Calculated properties

At the DD-r²SCANH level, H2InCl5 [P1, #1] (cell parameters taken from H2GaCl5) shows a calculated energy gap of 6.80 eV. At the LDA level, nickel rhodium fluoride (NiRhF6) [R-3, #148] shows an electronic DOS in a window of about ±0.2 eV centered on the Fermi energy of 0.867 states/eV per atom, a spin polarization near the Fermi level of -42.78 % and a max. atomic spin moment ms of 1.664 μB. According to HSE06, LiLa2CuO2Se2 [P-4m2] (remark: doubtful: it includes the strain energy of another functional's geometry) has an E_form of -2.41 eV atom⁻¹. At the HSE06 level, strontium lithium oxide (SrLi2O2) [I41/amd, #141] shows a calculated smallest direct gap of 4.799 eV. At the PBEsol level, ZrAuCu intermetallic [I4mm, #107] shows an electronic DOS in a window of about ±0.2 eV centered on the Fermi energy of 0.541 states/eV per atom, a mean Fermi speed of 2.354 10⁵ m/s, an arithmetic mean of the Voigt and Reuss shear moduli of 37.82 GPa, a VRH Young's modulus of 104.9 GPa, an elastic modulus C11 of 164.0 GPa and an elastic modulus C12 of 153.1 GPa. At the HISS level, Ta3Tl [P4/mmm] shows an electronic DOS in a window of about ±0.2 eV centered on the Fermi energy of 0.382 states/eV per atom and a mean Fermi speed of 4.586 10⁵ m/s. At the r2SCAN level, SbPO5 [P4/nmm] shows an electron effective mass m* of 0.34 m₀. According to PBEsol, silica [C2, #5] has a lowest zone-center optical phonon frequency (negative if imaginary) of 48.27 1/cm, an average high-frequency dielectric constant of 2.060 and a direction-averaged n(0) of 1.435. In experiments on SiO2 (amorphous, fused silica), the refractive index is 1.484 (at 313.2 nm). In experiments on SiO2 (phase not stated), the electronic permittivity is 2.37. At the PBEsol level, titanium vanadium niobium oxide (TiVNb2O8) [Immm, #71] shows a volume per atom of 10.9 Å³ per atom. At the HSE06+D3 level, S [C2221] (+1.5% biaxial strain in the (001) plane) shows a calculated smallest direct gap of 2.994 eV, an elastic strain energy of 0.198 meV/atom and a mean in-plane normal stress in the tension-positive convention of 0.150 GPa. At the HISS level, Ga3AlC2O2 [Fmm2, #42] shows a bulk modulus B0 of 168 GPa. According to HSE12, HfAgZn2 intermetallic [F-43m, #216] has an elastic modulus C44 of 55.94 GPa and a Poisson's ratio from the Hill-averaged bulk and shear moduli of 0.368.